At the r2SCAN level, tetragonal YFe$_2$Al$_2$ (#139) shows a mass density of 4.960 g/cm3, a mean NN distance of 2.480 Å, an a of 4.060 Å, a c of 10.34 Å and a ⟨d$_{NN}$⟩ (Fe site, 5-fold coordination) of 2.455 Å.
According to PBEsol, cubic Ba$_2$PbUO$_6$ (#225) has a mass density of 7.665 g/cm3, a mean NN distance of 2.316 Å, an a of 8.909 Å and a ⟨d$_{NN}$⟩ (Pb site, 6-fold coordination) of 2.388 Å.
According to r2SCAN+SOC, Mn4WNb (P-3m1, No. 164) (biaxial ε_∥ = +2%, (0001) plane) has a volume of 12.8 Å³/atom.
At the SevenNet-0 (machine-learned potential) level, LaIrAl6 (P4/mmm) shows a volume of 19.6 Å³/atom.
According to WC, tetragonal LaSb (#123) has a mean density of states in a window of roughly ±0.2 eV centred on E$_F$ of 0.854 states/eV per atom and an average band velocity magnitude at E$_F$ of 3.313 10⁵ m/s.
At the PBEsol level, triclinic Co$_4$FePtNi$_{12}$ (#2) (-1% uniaxial strain parallel to [100]) shows a volume of 10.7 Å³/atom.
At the MACE-MPA-0 (machine-learned potential) level, Cu2SnTe3 (Cmc21) (+2% biaxial strain in the (001) plane) shows a volume of 30.3 Å³/atom.
At the PBEsol level, tetragonal Cr$_8$Sn (#139) (same cell size and shape as Fe$_8$Sn) shows a mean density of states in a window of roughly ±0.2 eV centred on E$_F$ of 1.402 states/eV per atom.
According to r2SCAN, monoclinic Au$_3$Ni$_4$In$_2$ (#12) (+2% biaxial strain parallel to (001)) has a mean density of states in a window of roughly ±0.2 eV centred on E$_F$ of 0.581 states/eV per atom, a strain energy of 8.166 meV per atom and a ⟨σ$_∥$⟩ (tension positive) of 4.181 GPa.
According to TASK, rhombohedral GeNH$_6$F (#160) (remark: doubtful) has a harmonic average of the effective mass of holes over crystal directions of 6.536 m0.
At the HSE06 level, tetragonal Ni$_5$Ag$_2$Sb (#139) (remark: without LO-TO splitting) shows a highest-frequency Γ mode without LO–TO splitting of 251 1/cm.
According to WC, trigonal Zr$_3$NbAl$_2$C$_2$ (#156) (same cell size and shape as Zr$_3$NbIn$_2$C$_2$) has a mean density of states in a window of roughly ±0.2 eV centred on E$_F$ of 0.393 states/eV per atom.